| formula | case | method | pull-back force on Cu at 130.84 fs [eV/Å] | pull-back force on Cu at 167.59 fs [eV/Å] |
|---|---|---|---|---|
| pristine copper (110) surface | recoil ejection of Cu from the surface, kick 25° from the outward normal at a random open azimuth to the Cu atom, which has 7 Cu-Cu bonds to the surface and is outermost, 0.72 nm² cell at 0 K, one trajectory after a recoil of 6.516 eV | r²SCAN molecular dynamics | 0.70 | 0.43 |